First-principles data

At the r2SCAN+U with 0 eV on Mo level, scheelite-type barium molybdate (element: O, u: Mo 0) shows an energy of a vacancy of O in a face of 5.13 eV.

According to r²SCAN, Sr2Ir3O8 [C2/m, monoclinic] has an energy of a vacancy of O in a face of 2.88 eV.

At the r2SCAN+U with 0.7 eV on Mn level, Co2Mn3O8 [Pmn2_1, orthorhombic] (element: O, u: Mn 0.7) shows an energy of a vacancy of O in a face of 2.40 eV.

According to r2SCAN+U, Ca6MoO8 [Fm-3m] has an energy of a vacancy of O in a face of 5.35 eV.

According to r²SCAN, orthorhombic yttrium manganite has an energy of a vacancy of O in a face of 4.49 eV.

At the r2SCAN+U with 6 eV on Ni level, spinel nickel germanate (element: O, u: Ni 6) shows an energy of a vacancy of O in a face of 2.38 eV.

According to r²SCAN, Ba4Zr3TiO12 [I4mm, tetragonal] has an energy of a vacancy of O in a face of 5.62 eV.

According to r2SCAN+U, CaNi4O8 [R-3m] has an energy of a vacancy of O in a face of 1.08 eV.

At the r²SCAN level, Ti3SnO8 [Cmmm] (element: O) shows an energy of a vacancy of O in a face of 2.42 eV.

According to r2SCAN+U, Ra7Ca2Mn3V2O20 [R-3m, rhombohedral] has an energy of a vacancy of O in a face of 4.94 eV.

According to r2SCAN+U, TiV2O7 [Pa-3] has an energy of a vacancy of O in a face of 3.16 eV.

According to r2SCAN+U, Y2W2O7 [C2/m, monoclinic] has an energy of a vacancy of O in a face of 3.81 eV.